Within r2SCAN meta-GGA, β-gallium(III) selenide (space group Cc, #9) (+1.6% biaxial strain in the (001) plane) is found to have a static k value of 10.4.
CaMg2CdO4 (space group Cmmm, #65) was studied in r2SCAN meta-GGA, where its static k value equals 36.4.
Within r2SCAN meta-GGA, Rb2Ca2SbBi (space group P4mm, #99) (+1.5% uniaxial strain along [100]) is found to have a static k value of 11.2.
Within r2SCAN meta-GGA, CsMgBeCl5 (space group P1) is found to have a static k value of 5.4.
Within DFT (PBEsol), KAg2YCl6 (space group R-3, #148) (on the lattice of KAg2BiCl6) is found to have a static k value of 8.3.
Rb2Li2ThO4 (space group C2/m, #12) was studied in r2SCAN+D4, where its static k value equals 10.5.
Within AM05, aluminum nitride (space group Fm-3m, #225) (-1.2% biaxial strain in the (001) plane) is found to have a static k value of 17.5. As measured, unstrained AlN (P63mc) has a static permittivity of 9 (approximate).
Within DFT (PBEsol), SrPbSO6 (space group P312, #149) is found to have a static k value of 15.2.
Within DFT (PBEsol), PbB2ZrS5O (space group P1, #1) is found to have a static k value of 25.1.
BaSr2ZnSi2O8 (space group P-3m1, #164) was studied in DFT (PBEsol), where its static k value equals 21.0.
Rb2Ag2ThS4 (space group C2/m, #12) (on the lattice of K2Ag2ThS4) was studied in DFT (PBEsol), where its static k value equals 10.9.
SrCaZn2Cl8 (space group I-4) was studied in DFT (PBEsol), where its static k value equals 9.4.
Within r2SCAN+D3(BJ)-ATM, Cs2PdS2 (space group Immm, #71) is found to have a static k value of 9.0.
yttrium oxyorthogermanate (space group Cmc2_1, #36) (on the lattice of Bi2GeO5) was studied in DFT (PBEsol), where its static k value equals 17.9.
Within DFT (PBEsol), Be2Zn3CdSe4Te2 (space group P1, #1) is found to have a static k value of 10.4.
Within r2SCAN meta-GGA, Mg2Cd2Zn2Se5S (space group C2, #5) is found to have a static k value of 8.6.
KAlSbH (space group R3m, #160) (+2% biaxial strain in the (0001) plane, other dimensions held) was studied in r2SCAN meta-GGA, where its static k value equals 9.6.
Within DFT (PBEsol), SrPdBi2O6 (space group R3, #146) (remark: doubtful) is found to have a static k value of 36.4.
Zn3MoO6 (space group R3) was studied in r2SCAN+D3(BJ)-ATM, where its static k value equals 26.7.
Within r2SCAN meta-GGA, B2Al2P3As (space group P3m1) is found to have a static k value of 10.0.
CsKCdO2 (space group C2/m, #12) was studied in DFT (PBEsol), where its static k value equals 10.6.
InGa2AlAsP3 (space group Cm) was studied in DFT (PBEsol) (remark: doubtful), where its static k value equals 13.1.
Within DFT (PBEsol), SrTiSi2O7 (space group Cmcm, #63) (-0.75% uniaxial strain along [001]) is found to have a static k value of 10.8.
CaSn2Se3 (space group Immm, #71) was studied in DFT (PBEsol) (remark: doubtful: two programs disagree under PBEsol), where its static k value equals 95.5.
Within DFT (PBEsol), NaInGeO4 (space group I-4, #82) is found to have a static k value of 6.5.
Within DFT (PBEsol), K2GaYO4 (space group P2/m, #10) is found to have a static k value of 37.3.
strontium molybdate (space group C2/c, #15) (on the lattice of HgMoO4) was studied in DFT (PBEsol), where its static k value equals 21.8. Experimentally, unstrained SrMoO4 (I41/a) has a static permittivity of 9.49 (ceramic, microwave frequency).
Within r2SCAN meta-GGA, Lu2Al2GaN5 (space group R-3m, #166) (-3.6% uniaxial strain along [1-100]) is found to have a static k value of 49.6.
Within DFT (PBEsol), Rh4As4SeS3 (space group R3, #146) is found to have a static k value of 23.9.
CsKPdBr4 (space group I-4m2) was studied in DFT (PBEsol), where its static k value equals 6.8.
Within DFT (PBEsol), CsIrTe2 (space group R-3m) (+0.75% uniaxial strain along [0001]) (remark: doubtful) is found to have a static k value of 16.1.
Within BLYP, HfSeH2 (space group R3m) (remark: doubtful) is found to have a static k value of 44.9.